the aqueous equilibrium [PtCl3(H2O)]⁻ + Cl⁻ ⇌ [PtCl4]²⁻ + H2O
functional: PBE0-D3(BJ)/SMD//B3LYP-D4 with no outer waters
remark: the same calculation in ωB97M-V/SMD missed its lab check; the method's mean absolute error on like measurements is 8.8 log units
log10 of the binding constant at 25 °C: 7.1

reaction [In(H₂O)₆]³⁺ + C₃H₅NO₂S²⁻ ⇌ [In(C₃H₅NO₂S)(H₂O)₄]⁺ + 2 H₂O in aqueous solution, ligand, in any protonation state: L-cysteinate
functional: DLPNO-CCSD(T)/CBS//B3LYP-D4 plus ωB97M-V/SMD solvation with no outer waters
remark: the same calculation in ωB97M-V/SMD missed its lab check; the method's mean absolute error on like measurements is 9.5 log units
log10 of the binding constant at 25 °C: 39.4

the aqueous equilibrium [Au(NH3)(H2O)]⁺ + NH3 ⇌ [Au(NH3)2]⁺ + H2O
functional: DLPNO-CCSD(T)/CBS//B3LYP-D4 plus ωB97M-V/SMD solvation with no outer waters
remark: the same calculation in ωB97M-V/SMD missed its lab check; the method's mean absolute error on like measurements is 9.5 log units
log10 of the binding constant at 25 °C: 13.4

the aqueous equilibrium [Mn(NH3)5(H2O)]²⁺ + NH3 ⇌ [Mn(NH3)6]²⁺ + H2O
functional: ωB97M-V/SMD//B3LYP-D4 with 12 explicit outer waters
remark: this method missed its lab check; the method's mean absolute error on like measurements is 1.8 log units
log10 of the binding constant at 25 °C: 2.3
standard Gibbs energy of reaction at 25 °C: -13.2 kJ/mol

solution-phase equilibrium C₄H₂O₄²⁻ + [Co(H₂O)₆]²⁺ ⇌ [Co(C₄H₂O₄)(H₂O)₅]⁰ + H₂O (solvent: water), ligand, in any protonation state: maleate
functional: r2SCAN-D4/SMD//B3LYP-D4 with 12 explicit outer waters
remark: the same calculation in ωB97M-V/SMD missed its lab check; the method's mean absolute error on like measurements is 1.9 log units
log10 of the binding constant at 25 °C: 6.3

aqueous-phase complex formation equilibrium [Fe(H₂O)₆]³⁺ + C₃H₆NO₂⁻ ⇄ [Fe(C₃H₇NO₂)(OH)(H₂O)₄]²⁺ + H₂O, ligand, in any protonation state: β-alaninate
functional: ωB97M-V/SMD//B3LYP-D4 with no outer waters
remark: this method missed its lab check; the method's mean absolute error on like measurements is 8.1 log units
log10 of the binding constant at 25 °C: 24.9
standard Gibbs energy of reaction at 25 °C: -141.9 kJ/mol

formation of the neutral complex [Sr(C₂O₄)(H₂O)₆] from [Sr(H₂O)₉]²⁺ and C₂O₄²⁻ with release of 3 H₂O in aqueous solution, ligand, in any protonation state: oxalate
functional: PBE0-D3(BJ)/SMD//B3LYP-D4 with no outer waters
remark: the same calculation in ωB97M-V/SMD missed its lab check; the method's mean absolute error on like measurements is 8.8 log units
log10 of the binding constant at 25 °C: 7.9

ligand substitution reaction [Cr(H₂O)₆]³⁺ + NH₃ → [Cr(NH₃)(H₂O)₅]³⁺ + H₂O in water
functional: ωB97M-V/SMD//B3LYP-D4 with no outer waters
remark: this method missed its lab check; the method's mean absolute error on like measurements is 8.1 log units
log10 of the binding constant at 25 °C: 7.8
standard Gibbs energy of reaction at 25 °C: -44.7 kJ/mol